Calculated properties

Within HSE06 hybrid DFT, Ti substituting for Zr (next to 4 Hf, 4 Zn and 4 Zr) in HfZr4Zn3 (P4/mmm) (1 in 16) is found to have a density of states within about 0.4 eV of the Fermi energy of 0.581 states/eV per atom. Within HSE06 hybrid DFT, Zr2Ni4AlSb (No. 12) is found to have a density of states within about 0.4 eV of the Fermi energy of 0.395 states/eV per atom. Within MS0, beta-Nb2C is found to have a density of states within about 0.4 eV of the Fermi energy of 0.461 states/eV per atom. Within DFT (PBEsol), a substitutional Mg impurity at the Fe site in FeB (No. 63) (substitution level 1/12) is found to have a density of states within about 0.4 eV of the Fermi energy of 0.690 states/eV per atom, a spin polarization near the Fermi level of -42.13 %, a M_tot per cell of 9.532 Bohr magnetons and a largest single-site spin moment (m_max) of 1.117 Bohr magnetons. Within BEEF-vdW, GdFeSi (No. 129) is found to have a density of states within about 0.4 eV of the Fermi energy of 0.892 states/eV per atom, a spin polarization near the Fermi level of -7.11 % and a largest single-site spin moment (m_max) of 6.865 Bohr magnetons. Within DFT (PBEsol), CaCu4As2 (No. 166) is found to have a density of states within about 0.4 eV of the Fermi energy of 0.228 states/eV per atom. MgCuIn4 (No. 140) was studied in TM, where its density of states within about 0.4 eV of the Fermi energy equals 0.304 states/eV per atom. Within HSE06 hybrid DFT, a substitutional N impurity at the O site (site 2 of 3) in Sr2Cu3O5 (No. 65) (substitution level 1/20) (remark: doubtful: the cell isn't fully relaxed) is found to have a density of states within about 0.4 eV of the Fermi energy of 0.196 states/eV per atom. A substitutional Li impurity at the Zn site in ordered SrMg0.5Zn0.5 (No. 123) (x_Li = 25%) was studied in HSE06 hybrid DFT, where its density of states within about 0.4 eV of the Fermi energy equals 0.740 states/eV per atom. A substitutional P impurity at the N site (site 4 of 4) in TaNb2N3 (No. 164) (substitution level 1/24) was studied in OFR2, where its density of states within about 0.4 eV of the Fermi energy equals 0.217 states/eV per atom. Within TM, the neutral Te self-interstitial in Ti2SbTe2 (No. 166) (35-site supercell) is found to have a density of states within about 0.4 eV of the Fermi energy of 0.703 states/eV per atom. Within DFT (PBEsol), a substitutional Cd impurity at the Ga site in Ca2Pd3GaGe4 (No. 115) (substitution level 1/4) is found to have a density of states within about 0.4 eV of the Fermi energy of 0.399 states/eV per atom. A substitutional Pd impurity at the Ni site in HfPtNi4 (No. 216) (substitution level 1/16) was studied in OFR2, where its density of states within about 0.4 eV of the Fermi energy equals 1.071 states/eV per atom. A neutral P vacancy defect (next to 1 Al and 3 In) in In2Al2N3P (No. 6) (32-site supercell) was studied in DFT (PBEsol), where its density of states within about 0.4 eV of the Fermi energy equals 0.127 states/eV per atom. Within HSE06 hybrid DFT, a substitutional Ag impurity at the Pd site (site 1 of 2) in TiAl3-type VPd3 (substitution level 1/24) is found to have a density of states within about 0.4 eV of the Fermi energy of 0.368 states/eV per atom, a spin polarization near the Fermi level of 19.29 % and a largest single-site spin moment (m_max) of 1.302 Bohr magnetons. Within r2SCAN meta-GGA, a substitutional Mn impurity at the Cu site (next to 10 Cu, 3 Ni and 1 Y) in YNi3Cu9 (No. 2) (substitution level 1/18) is found to have a density of states within about 0.4 eV of the Fermi energy of 0.499 states/eV per atom, a spin polarization near the Fermi level of -7.96 %, a M_tot per cell of 4.472 Bohr magnetons and a largest single-site spin moment (m_max) of 3.925 Bohr magnetons. Within SG4, a substitutional P impurity at the B site in W3B2 (No. 127) (substitution level 1/12) is found to have a density of states within about 0.4 eV of the Fermi energy of 0.466 states/eV per atom. Within r2SCAN+D3(BJ)-ATM, a substitutional O impurity at the B site in SrRh2B2 (No. 70) (substitution level 1/12) is found to have a density of states within about 0.4 eV of the Fermi energy of 0.264 states/eV per atom. Within rev-vdW-DF2, ZrSi2 (No. 15) is found to have a density of states within about 0.4 eV of the Fermi energy of 0.279 states/eV per atom. A substitutional O impurity at the B site in Mn2B (No. 140) (x_O = 12.5%) was studied in r2SCAN-L, where its density of states within about 0.4 eV of the Fermi energy equals 1.017 states/eV per atom. W substituting for Ti in Ti4TaN4 (I4/m) (1 in 16) was studied in r2SCAN meta-GGA, where its density of states within about 0.4 eV of the Fermi energy equals 0.381 states/eV per atom. A substitutional In impurity at the Sc site in ScTe (No. 194) (substitution level 1/16) was studied in DFT-LDA, where its density of states within about 0.4 eV of the Fermi energy equals 0.652 states/eV per atom. Within r2SCAN meta-GGA, neutral Ti on the Hf site (site 2 of 3) in Hf5TiC2N4 (No. 164) (36-site supercell) is found to have a density of states within about 0.4 eV of the Fermi energy of 0.270 states/eV per atom. A neutral Cd vacancy defect (site 2 of 2) in Cd4SnS5 (No. 139) (50-site supercell) was studied in r2SCAN+D3(BJ)-ATM, where its density of states within about 0.4 eV of the Fermi energy equals 0.110 states/eV per atom.